Simulation summary

Task: estimate the r2SCAN meta-GGA result for a Zn atom (neighbours O at 1.94, 1.99, 2.06 and 2.24 Å; H at 1.66 Å; nearest metal Zn at 2.76 Å; 1.66 Å from the defect) at interstitial H (charge 0; as H on metal; nearest metals Zn at 1.7 Å, Zn at 1.8 Å, In at 2.8 Å, Zn at 2.9 Å and Zn at 3.3 Å) in amorphous In-Zn oxide (In:Zn = 1:2) (remark: a learned potential made the glass; the structure isn't a minimum in HSE06; the isotropic part lacks core polarization; this form is never the stable one in HSE06).
Answer: isotropic HFCC of ⁶⁷Zn -18.9 MHz, ⁶⁷Zn HFC tensor principal value of least magnitude -6.2 MHz, principal ⁶⁷Zn hyperfine coupling constant of intermediate magnitude -17.8 MHz and ⁶⁷Zn hyperfine tensor eigenvalue of greatest magnitude -32.7 MHz

Q: What does PBE0-D3(BJ) give for the gas-phase reaction [Cu(OMe)]2 → 2 Cu(OMe) (remark: not checked against measurements)?
A: The Δ_dissH(298 K) is 195.3 kJ mol⁻¹ and the entropy of reaction at 298 K and 1 bar is 155 J/(mol K).

Task: estimate the scalar-relativistic MP2 result for the Si + Ca system (two neutral atoms in free space) (lowest-energy electronic solution found, head-on encounter, energy as ECM) (remark: not checked against measurements).
Answer: r_min(E = 1000 eV) 0.4327 angstrom and r_min(E = 3000 eV) 0.2731 angstrom

Task: estimate the PBE0-D3(BJ)//ωB97X-D3(BJ) result for the reaction InH3(g) + e⁻ → InH2⁺(g) + H⁻(g) + e⁻ (remark: not checked against measurements).
Answer: thermochemical threshold Eth(0 K) 9.04 eV

Q: What does GGA-PBEsol give for the (20-23) twin boundary in WC-type TaN (remark: not checked against measurements; a lower structure may exist)?
A: The EGB is 2.465 J/m².

Task: estimate the DD-r2SCAN + one-dimensional multiphonon theory with HSE06 coupling result for interstitial Ti in wurtzite GaN in P63mc (net spin 1 μB at charge +3 and 2 μB at charge +2) (remark: one vibration describes it poorly; from an extrapolated curve; depends on where the coupling is taken; such values missed their lab check badly, and real capture can be far faster).
Answer: electron capture cross section by direct multiphonon emission at 300 K for the defect in charge state +3 4.1e-15 cm²

Task: estimate the r2SCAN meta-GGA result for a C interstitial (C_i) in α-calcium fluoride (remark: the spin is unsure; a lower state may be missing).
Answer: unpaired-spin count for q = +2 0.0, unpaired-spin count for q = +1 1, unpaired-spin count for q = 0 2, unpaired-spin count for q = -1 1, unpaired-spin count for q = -2 2 and unpaired-spin count for q = -3 1

Q: What does ωB97M-V/SMD//B3LYP-D4 give for Si–O bond cleavage in Si(OCH2CH3)3-OCH2CH3 via acid hydrolysis with H3O⁺ in water (plus 3 explicit H2O, etchant conc. 1 M, proceeding associatively) (remark: this method missed its lab check; probably too high, as the hydronium must stay beside the bond)?
A: The electronic energy of the reactant complex relative to the isolated reactants is -58.3 kJ mol⁻¹, the ΔEel(separated reactants → TS1, Si–O formation + H transfer) is 5.0 kJ mol⁻¹, the E_elec rel. to isolated reactants (INT, adduct) is -13.4 kJ mol⁻¹, the electronic energy of the second transition state (Si–O bond breaking with hydrogen transfer) with respect to the isolated reactants is 2.0 kJ mol⁻¹ and the electronic energy ΔE of the product complex referenced to the free reactants is -54.1 kJ mol⁻¹.

Q: What does RPBE//r2SCAN+rVV10 give for the removal of one surface atom as H2O(g) on HF/hydroxylated m-HfO2(001), θ(HF) = 7.6 nm⁻², bridging OH before adsorption 7.6 nm⁻² (cell area 1.05 nm²) (remark: not checked against measurements; a rebuilt layer, which a real surface needn't reach; an upper bound)?
A: The E_removal (easiest site found, any ligands from the surface) is 0.12 eV.

Task: estimate the transition-state theory on HSE06-D3(BJ)//r2SCAN+rVV10 result for the reaction O-H* + HfCl4 → O-HfCl3* + HCl at a full inhibitor layer of bis(dimethylamino)dimethylsilane (bound by SiMe2(NMe2)2 + H* → SiC4H12N* + C2H7N; 2.1 per nm²) on amorphous SiO2 surface with an OH density of 4.1 nm⁻² (at a gas pressure of 10 Pa, in a 1.45 nm² simulation cell) (remark: not checked against measurements; from a constrained structure, not a true saddle; one patch of a glass that a learned potential made; the slab has a lower form; the top may be a constrained point on the way into the layer; with estimated vibrations).
Answer: Arrhenius activation energy for reaction from the adsorbed state (250 °C) 0.54 eV, log10[k(250 °C)/s⁻¹] for the adsorbed precursor state reacting 7.9, log10 of the reverse rate constant in s⁻¹ at 250 °C 10.6 and log10 of the reaction probability at 250 °C -0.2

Q: What does harmonic transition-state theory on rev-vdW-DF2 give for the reaction Si2H6* → SiH3SiH2* + H* on Mo(110) precovered with 4.5 N(CH3)2 per nm² (1.12 nm² cell) (remark: this method missed its lab check on clean surfaces' barriers; the saddle is mainly another motion than the bond's breaking)?
A: The log10(reaction probability per collision from the gas) at 300 °C, site blocking by the layer ignored is -9.6.

Task: estimate the LAK on r2SCAN geometries result for silicon (space group Fd-3m) with a substitutional bismuth concentration of 1.5×10²¹ atoms/cm³ (3.12 at.%) (neutral dopants in a periodic supercell, undoped r2SCAN lattice parameters, without SOC) (remark: the same calculation in HSE06 missed its lab check).
Answer: Fermi energy referenced to the VBM 1.378 eV, optical effective mass of electrons m*_opt 0.382 m0 and unscreened plasma frequency 2.36 eV

Q: What does B3LYP-D4/C-PCM give for the third transition state in the aqueous cleavage of the Si-O bond of Si(OH)2-O in the ring Si(OH)2O(SiH2O)3 (a cluster model of SiO2) by HF (3 further explicit waters, etchant at 1 mol/L, associative path; at this point: Si-O breaks)?
A: The internuclear distance of the scissile Si–O bond to the leaving group is 2.160 angstrom and the magnitude of the imaginary wavenumber is 90 1/cm.

Q: What does HSE06 on r2SCAN geometries give for an O atom (of a hydroxyl; neighbours Zn at 1.97 Å (which has 4 O), In at 2.15 Å (5 O), Zn at 2.24 Å (4 O); H at 1.005 Å; 1.0 Å from the defect) at interstitial H (charge +1; as a hydroxyl; nearest metals Zn at 2.4 Å, In at 2.5 Å, Zn at 2.6 Å, In at 2.7 Å and Ga at 3.0 Å) in amorphous oxide with a metal composition of In:Ga:Zn = 4:2:3 (remark: such values missed their lab check; a learned potential made the glass; the sign means little, as η is near 1)?
A: The nuclear quadrupole coupling constant C_Q of ¹⁷O is -4.68 MHz and the EFG asymmetry parameter η is 0.94.

Task: estimate the harmonic transition-state theory on optB88-vdW//rev-vdW-DF2 result for the reaction Ru(C2H5)Cp(CO)2* → Ru(C2H5)(CO)2* + (Cp)* on Ru(0001) precovered with 7.5 NH per nm² (A = 1.59 nm²) (remark: the same calculation in rev-vdW-DF2 missed its lab check on clean surfaces' barriers; may be too fast, as any rise to the separated fragments isn't counted).
Answer: log10 of the rate constant of the forward reaction in s⁻¹ at 200 °C -1.6, log10 of the rate constant of the forward reaction in s⁻¹ at 300 °C 1.3, log10 of the rate constant of the forward reaction in s⁻¹ at 400 °C 3.4 and log10(reaction probability per collision from the gas) at 300 °C, site blocking by the layer ignored -2.7

Task: estimate the transition-state theory with Eckart tunneling on r2SCAN-D4//ωB97X-D3(BJ) result for the gas-phase protolysis Ru(EtCp)(dmpd) + HCOOH → Ru(EtCp)(HCOO) + Hdmpd (Hdmpd: 2,4-dimethyl-1,3-pentadiene, dmpd: 2,4-dimethylpentadienyl) (remark: the same calculation in ωB97M-V missed its lab check on rates; part of the path wasn't followed, so the barrier may be higher).
Answer: log₁₀ of the second-order rate constant (cm³ molecule⁻¹ s⁻¹) in the infinite-pressure limit at 100 °C -22.3, log₁₀ of the second-order rate constant (cm³ molecule⁻¹ s⁻¹) in the infinite-pressure limit at 200 °C -20.5, log₁₀ of the second-order rate constant (cm³ molecule⁻¹ s⁻¹) in the infinite-pressure limit at 300 °C -19.5 and log₁₀ of the second-order rate constant (cm³ molecule⁻¹ s⁻¹) in the infinite-pressure limit at 400 °C -18.8

Q: What does RPBE give for interstitial C at the Σ9 (221)[1-10] symmetric tilt grain boundary in fluorite CoSi2 (solute coverage 0.79 atoms/nm²) (remark: not checked against measurements)?
A: The ΔE_seg, most stable site, referenced to the like site in bulk CoSi2 (negative for binding) is -0.83 eV.

Task: estimate the HSE06-D3//r2SCAN+rVV10 result for aniline adsorbed on bare rutile TiO2(110) (coverage 0.87 per nm², intact) (remark: depends on the slab's thickness).
Answer: Ead (negative values indicate attraction to the surface) -1.94 eV

Task: estimate the LC-ωPBE-D3(BJ)/SMD//B3LYP-D4 result for the Ge–H bond-breaking reaction of Ge(OH)3-H with HF in water (plus 3 explicit H2O, etchant conc. 1 M, proceeding associatively) (remark: this method missed its lab check; the change with temperature is unreliable; ωB97M-V's barriers for Ge and SiGe are far above those from measured etch rates).
Answer: lg(k/s⁻¹) per bond from Eyring theory at 80 °C and c(etchant) = 1 mol/L -7.4

Q: What does r2SCAN+rVV10 give for monolayer SnS in the SnS-type structure (under -1% biaxial strain, relaxed from a polar initial structure) (remark: not checked against measurements)?
A: The vacuum-aligned VBM at Γ (upper-side vacuum) is -4.875 eV and the CBM energy at the Γ point referenced to the top-surface vacuum level is -3.081 eV.

Task: estimate the HSE06 hybrid DFT result for wurtzite-type BeO with magnesium substituted on 41.7% of the cation sites (zero pressure, one Be28Mg20O48 SQS, single-domain state) (remark: not checked against measurements).
Answer: piezoelectric coefficient e33 2.04 C/m², piezoelectric coefficient e31 -0.42 C/m², piezoelectric coefficient e15 -0.10 C/m² and thin-film piezoelectric stress constant e31,f (clamped) -1.47 C/m²

Q: What does DD-r2SCAN give for N on O's site in InGaZnO4 in P2/m (with its cations ordered, on the O site with 3 In + 1 Zn neighbours at a mean 2.12 Å, net spin 1 μB at charge +4 and 2 μB at charge +3, in a metastable form at charge +3) (remark: it has rearranged away from the named sites; one charge is never the lowest (negative U); an unsure charge correction)?
A: The (+3/+4) defect level above the top of the valence band is 3.02 eV and the (+3/+4) defect level below the bottom of the conduction band is 1.06 eV.

Q: What does CCSD(T)//ωB97X-D3(BJ) give for the gas-phase dissociative electron attachment e⁻ + SiHFI2 → SiHFI⁻ + I (remark: not checked against measurements)?
A: The thermochemical threshold Eth(0 K) is 0.74 eV.

Q: What does r2SCAN meta-GGA give for antipolar orthorhombic (Pbca) HfO2 with La on 3.12% of the cation sites and Nb on 3.12% of the cation sites (stress-free, one quasi-random Hf30LaNbO64 cell) (remark: not checked against measurements)?
A: The total energy difference with respect to the polar Pca2_1 polymorph is -15.6 meV per formula unit.